First-principles data

* Mo (Im-3m), Mo-site Al at the energy barrier top for 1/2[11-1] shear on (112): DFT (r2SCAN) (remark: not checked against measurements) segregation energy at the site closest to the fault plane (negative = bound) -0.393 eV
* bare RuAl(110) surface, surface Ru atom (bonded to 6 Al and 4 Ru, and to O of the adsorbate; level with the adsorbate-free surface's top heavy atom) beside intact adsorbed CF3COOH, coverage 1.00 per nm²: r2SCAN on r2SCAN+rVV10 geometries ground-state q_Bader(Ru) -1.52 e, Bader charge of Ru with the core hole (hole charge included) -1.39 e
* HfO2-on-GaN heterostructure with (0001) substrate orientation, Hf atom (bonded to 3 O at 1.97 to 2.11 Å and 3 N at 2.24 to 2.31 Å; 0.5 Å into the amorphous HfO2 from the interface at the N face (000-1) of GaN) in a stack: hybrid DFT (HSE06) (remark: one small model of the interface) ground-state IAO charge of Hf 1.49 e
* monoclinic HfO2 (P21/c), Rh_i, net spin 1 μB at charge +2 and 0 μB at charge +1: HSE06 + one-dimensional multiphonon theory (remark: the host also self-traps holes; depends on where the coupling is taken; such values missed their lab check badly, and real capture can be far faster) direct multiphonon hole capture cross-section at 300 K, charge state +1 2.8e-22 cm², direct multiphonon hole capture cross-section at 150 K, charge state +1 7e-24 cm², direct multiphonon hole capture cross-section at 450 K, charge state +1 4e-21 cm², direct multiphonon hole capture coefficient at 300 K for the defect in charge state +1 1.9e-15 cm³/s, activation energy of the hole capture cross section near 300 K for charge state +1 0.16 eV
* gaseous XeF⁺, singlet, cation of: xenon monofluoride: ωB97X-D3(BJ) Hirshfeld charge of the xenon atom 1.00 e, Hirshfeld charge of the fluorine atom 0.00 e
* one platinum atom incorporated on the silicon sublattice of CoSi at 3.0 Å below the Co/Si-terminated (100) face: BEEF-vdW on rescaled rev-vdW-DF2 geometries (remark: the same calculation in rev-vdW-DF2 missed its lab check on pure metals) segregation energy E_seg with respect to the same type of site at a depth of 4.4 Å (negative if this site is favoured) -0.08 eV
* amorphous In-Ga-Zn-O (In:Ga:Zn = 3:2:1), O atom (neighbours Zn at 1.98 Å (which has 4 O), In at 2.11 Å (6 O), In at 2.11 Å (6 O), In at 2.54 Å (7 O); 2.55 Å from the defect) at interstitial H (charge 0; as H on metal; nearest metals Zn at 1.7 Å, Zn at 2.3 Å, Ga at 2.9 Å, Ga at 3.2 Å and Ga at 3.3 Å): LAK on r2SCAN geometries (remark: a learned potential made the glass; the structure isn't a minimum in HSE06; this form is never the stable one in HSE06) local s spin magnetization inside the PAW sphere 0.007 electrons, p spin population ρ_p inside the atom's PAW sphere 0.100 electrons
* cubic diamond (C), Sb_C, neutral, 1 unpaired electron: DFT-PBEsol (remark: rough, as its electronic state depends on the k-points; the force constants are rough; sensitive to a small gap between the defect's levels) force constant k of the Sb–C stretch (4 nearest C atoms) 33.0 eV/Å²
* zinc-blende InAs (F-43m), Te_As: DD-RSH-CAM (remark: a further charge may be stable; this method missed its lab check) highest thermodynamically stable charge state 1 e, lowest value of q among the stable charge states 0.00 e
* a-SiO2 (4.1 OH/nm²), reaction O-[C3H9Si]* + MoOF4 → O-MoOF3* + [C3H9Si]F at a full inhibitor layer of (dimethylamino)trimethylsilane (bound by SiMe3(NMe2) + H* → SiC3H9* + C2H7N; 2.8 per nm²), 1.45 nm² cell, gas at 10 Pa: transition-state theory on r2SCAN+rVV10 (remark: not checked against measurements; one patch of a glass that a learned potential made; the separated products may be too high; the slab has a lower form; with estimated vibrations) Arrhenius activation energy for product desorption into the gas phase at 400 °C 0.84 eV, log10(A_des / s⁻¹) for the gaseous product at 400 °C 19.0, log10 k in s⁻¹ for the product desorption step at 400 °C 12.7
* amorphous In-Ga-Zn-O (In:Ga:Zn = 1:1:2), O atom (bonded to 2 Ga and 2 Zn; 2.61 Å from the defect) at interstitial H (charge -1; as H on metal; nearest metals Zn at 1.6 Å, Zn at 1.9 Å, Zn at 2.6 Å, Ga at 2.8 Å and Zn at 3.2 Å): DFT (r2SCAN) (remark: not checked against measurements; a learned potential made the glass; usually not the lowest form at this charge; without the cell's charged background, about 0.2 eV higher per unit of positive charge; with the core hole its sign may differ) O 1s binding energy shift in the initial-state approximation, relative to the O mean in the pristine film 0.98 eV, change in the atom's initial-state O 1s binding energy on introducing the defect -0.26 eV
* AlN (P63mc), ordered alloy with B substituting for 1 of 8 Al atoms, wurtzite structure, neutral Al7BN8 cell of symmetry P3m1, in shear on (10-10) along [-12-10], other stresses relaxed: DFT (r2SCAN) (remark: not checked against measurements; the functionals may not fail in the same way; earlier instabilities weren't tested) ideal shear strength change (τ_alloy − τ_host)/τ_host -23.9 %